{"compound": "monoclinic CrAuSe4", "space_group": "P2/m", "system": "neutral Se vacancy (V_{Se}) (next to 2 Cr and 1 Se), 24-atom supercell", "method": "BEEF-vdW", "net spin moment of the cell [μB]": 0.001, "largest spin moment on one atom [μB]": 2.983}
{"compound": "Rh2O3", "space_group": "Pbcn", "system": "P substituting for O (site 1 of 2), 1 in 24", "method": "r2SCAN meta-GGA", "net spin moment of the cell [μB]": 1, "largest spin moment on one atom [μB]": 0.131}
{"compound": "monoclinic ScMnO3", "space_group": "P21/c", "system": "S dopant on an O site (S_{O}) (site 1 of 3), 1-in-24 replacement", "method": "r2SCAN meta-GGA", "remark": "not the ground state", "net spin moment of the cell [μB]": 32, "largest spin moment on one atom [μB]": 3.492}
{"compound": "InSb2S4F", "system": "Ge dopant on a Sb site (Ge_{Sb}) (5-fold site) in a sheet, 1-in-8 replacement", "method": "DFT-LDA", "net spin moment of the cell [μB]": 0.995, "largest spin moment on one atom [μB]": 0.156}
{"compound": "rhombohedral MgVI4", "space_group": "R-3m", "system": "Li dopant on a Mg site (Li_{Mg}), 1-in-4 replacement", "method": "EV93", "net spin moment of the cell [μB]": 11.06, "largest spin moment on one atom [μB]": 2.569}
{"compound": "triclinic BaRh2F12", "space_group": "P-1", "system": "neutral Rh vacancy (V_{Rh}), 30-atom supercell", "method": "r²SCAN+D3(BJ)", "net spin moment of the cell [μB]": 9, "largest spin moment on one atom [μB]": 1.164}
{"compound": "monoclinic Ga8P3As5", "space_group": "P2", "system": "neutral As self-interstitial (As_{i}), 32-atom supercell", "method": "r²SCAN+D3(BJ)", "net spin moment of the cell [μB]": 1, "largest spin moment on one atom [μB]": 0.169}
{"compound": "2H β-GaSe", "system": "Ru dopant on a Ga site (Ru_{Ga}), 1-in-16 replacement", "method": "DD-PBE0", "remark": "doubtful: the k-mesh, or the interpolation on it, may be too coarse", "net spin moment of the cell [μB]": 0.500, "largest spin moment on one atom [μB]": 0.406}
{"compound": "rhombohedral In8P3As5", "space_group": "R3m", "system": "neutral P vacancy (V_{P}) (site 1 of 3), 48-atom supercell", "method": "r2SCAN meta-GGA", "remark": "doubtful", "net spin moment of the cell [μB]": 0.337, "largest spin moment on one atom [μB]": 0.035}
{"compound": "monoclinic NiBiF5", "space_group": "C2/c", "system": "Al dopant on a Ni site (Al_{Ni}), 1-in-4 replacement", "method": "PBEsol+U", "remark": "not the ground state", "net spin moment of the cell [μB]": 5, "largest spin moment on one atom [μB]": 1.620}
{"compound": "Na3MgHP2O8", "space_group": "P-1", "system": "Ge substituting for P, 1 in 6", "method": "DFT (PBEsol)", "net spin moment of the cell [μB]": 1, "largest spin moment on one atom [μB]": 0.226}
{"compound": "monoclinic PtGeS2Se", "space_group": "C2/m", "system": "P dopant on a S site (P_{S}) (2-fold site), x_P = 8.33%", "method": "DFT (PBEsol)", "net spin moment of the cell [μB]": 0.977, "largest spin moment on one atom [μB]": 0.706}